Q: What does HSE06+D3 give for monoclinic ordered ZrSe1.5S1.5 (Pm, no. 6)?
A: The formation energy is -1.32 eV per atom.

Q: What does r2SCAN+rVV10 give for hexagonal NaHgAs (P6_3/mmc, no. 194)?
A: The volume is 24.1 Å³ per atom.

Q: What does r2SCAN+rVV10 give for hexagonal Ca2AgPI2 (P6_3/mmc, no. 194)?
A: The formation energy is -1.34 eV per atom.

Task: estimate the DFT-r2SCAN result for tetragonal Cs2PdF5 (P4/mmm, no. 123).
Answer: highest vibration at Γ, without the longitudinal shift 526 cm⁻¹

Q: What does DFT-r2SCAN give for rhombohedral Zr5In2C3 (R-3m, no. 166)?
A: The share of sunlight that a flat surface absorbs is 49 %, the plasmonic quality −ε1/ε2 at 532 nm is 0.00, the reflectance at 532 nm is 49 % and the transmittance of daylight through a film 10 nm thick is 25 %.

Q: What does DFT-r2SCAN give for orthorhombic Pt8Si (Cmmm, no. 65)?
A: The density is 19.05 g/cm³, the cohesive energy is 5.82 eV/atom and the states at Fermi level is 1.13 per eV per atom.

Q: What does DFT-r2SCAN give for hexagonal RhSn (P-62m, no. 189)?
A: The formation energy is -0.49 eV per atom.

Task: estimate the DFT-HSE06 result for orthorhombic InHfS4Cl (Pmmn, no. 59).
Answer: computed least direct gap 2.01 eV